{"formula": "reaction CH3CH(CH3)NC(CH3)(O)NCH(CH3)CH3* → iPr-amd* + O* on Co(0001)", "case": "iPr-amd: N,N'-diisopropylacetamidinate", "xc": "rev-vdW-DF2", "remark": "this method missed its lab check", "activation energy (E_a) relative to the adsorbed reactant state [eV]": 0.17}
{"formula": "Co(CH2CHCH2) adsorbed on Co/Si-terminated CoSi(100) precovered with 15.4 Si per nm²", "case": "1.17 nm² cell", "xc": "RPBE//rev-vdW-DF2", "remark": "the same calculation in rev-vdW-DF2 missed its lab check on clean surfaces; the surface itself rearranges; the layer rearranges into a higher form than its reference, and a lower one may exist", "E_form (ref. Co(s), CH4(g), H2(g)) [eV]": 2.36, "adsorption energy difference from the bare surface (positive if weaker) [eV]": -0.98}
{"formula": "nitrogen substituting for oxygen in amorphous In2O3", "case": "fourfold oxygen site, In–O bonds of 2.17, 2.18, 2.29 and 2.37 Å before substitution, ε_F at the CBM, ½N2 and ½O2 as references", "xc": "r²SCAN", "remark": "a learned potential made the glass; not checked against measurements, and a related check on crystals missed; a single hole may be bound too weakly; one site in one model", "E^f (q = 0) [eV]": 4.71}
{"formula": "elementary step *AlH(N(CH3)2) → *Al(N(CH3)2) + *H on the Al/Ir termination of IrAl(110)", "xc": "harmonic transition-state theory on optB88-vdW//rev-vdW-DF2", "remark": "the same calculation in rev-vdW-DF2 missed its lab check on barriers; a bond is so stretched that an adsorbate may be little more than its pieces", "200 °C forward rate constant, log10(k/s⁻¹)": 11.9, "300 °C forward rate constant, log10(k/s⁻¹)": 12.2, "400 °C forward rate constant, log10(k/s⁻¹)": 12.4}
{"formula": "the gas-phase dissociative ionization e⁻ + HfCpMe3 → HfCpMe2 + CH3⁺ + 2 e⁻", "xc": "B2GP-PLYP-D3(BJ)//ωB97X-D3(BJ)", "remark": "not checked against measurements", "reaction threshold energy from thermochemistry at 0 K [eV]": 13.14}
{"formula": "gas-phase dissociation ZrCl3(OPh)⁺ → ZrCl2(OPh) + Cl⁺", "xc": "ωB97M-V//ωB97X-D3(BJ)", "remark": "not checked against measurements", "D(0 K) [eV]": 9.48}
{"formula": "ordered Hf0.5Zr0.5O2", "sg": "Pc", "case": "V_O-F_O complex, polar orthorhombic phase, Hf and Zr in alternate (001) planes, charge 0, spin 1/2, on the O site with 2 Hf and 1 Zr at a mean 2.11 Å and the O site with 2 Hf and 2 Zr at a mean 2.19 Å, about C1 symmetry, nucleus: Zr with 6 O at 2.07 to 2.25 Å, with the most spin", "xc": "HSE06", "remark": "not checked against measurements", "quadrupolar coupling constant of ⁹¹Zr [MHz]": -24.8, "quadrupole asymmetry parameter": 0.87}
{"formula": "CH3CH(CH3)OH(ads) → CH3CH(CH3)O(ads) + H(ads) on the W(110) surface", "xc": "rev-vdW-DF2", "remark": "not checked against measurements", "Δ_rE for separately adsorbed species [eV]": -1.53}
{"formula": "ordered Si0.5Ge0.5", "sg": "F-43m", "case": "struck Ge lattice atom, 4-fold coordinated by Si, 144 atoms in the cell, 0 K, knock-on direction ≈3° from [-1-1-1] and 3° from an outward bond vector, Si atom 2.4 Å ahead and 0.1 Å off that line, one run with recoil energy 11.9 eV", "xc": "PBEsol on r2SCAN geometries", "remark": "not checked against measurements", "trajectory's peak potential energy above that of the defect-free crystal [eV]": 8.06}
{"formula": "H-covered Si(110)", "case": "reaction GaCH3(g) + H* → GaH(CH3)* (insertion in a surface bond) at a surface Si atom, 1.25 nm² cell", "xc": "transition-state theory on RPBE//r2SCAN+rVV10", "remark": "not checked against measurements", "log10 of the pseudo-first-order rate constant (s⁻¹) for reaction of a free site with the gas at 1 Torr and 400 °C": -5.1, "log10 of the pseudo-first-order rate constant (s⁻¹) for reaction of a free site with the gas at 1 Torr and 600 °C": -3.4, "log10 of the pseudo-first-order rate constant (s⁻¹) for reaction of a free site with the gas at 1 Torr and 800 °C": -2.2, "log10 of the pseudo-first-order rate constant (s⁻¹) for reaction of a free site with the gas at 1 Torr and 1000 °C": -1.4}
{"formula": "removal of one neutral fluorine atom from gaseous ZrH2F⁻ to leave ZrH2⁻", "xc": "ωB97M-V//ωB97X-D3(BJ)", "remark": "not checked against measurements; a ground state's spin is unsure", "D(0 K) [eV]": 6.98}
{"formula": "polar orthorhombic (Pca21) HfO2 with Ta on 3.12% of the cation sites and N on 1.56% of the anion sites", "case": "stress-free, one quasi-random Hf31TaO63N cell, lowest unconstrained path found for polarization reversal in 32 formula units", "xc": "r2SCAN+rVV10", "V/N_cation at the transition state [Å^3]": 32.79, "calculated E_g (at the transition state) [eV]": 4.13}